SevenNet-0 (machine-learned potential) gives the (0 0 1) rock-salt ZrN surface (9.2 Å film) a surface energy of 1.01 J/m2.
optB88-vdW gives a 2D sheet of ordered In0.5Ga0.5S in P63mc (1 layer) a calculated smallest direct gap of 2.060 eV.
HSE06+D3(BJ) predicts that a neutral F interstitial in zinc-blende InAs in F-43m (32-atom cell) (remark: doubtful) has a net spin moment of the cell of 3 μB.
DFT-LDA predicts that VTa3Si4 in Pmm2 has a density of states within about 0.4 eV of the Fermi level of 0.445 states/eV per atom.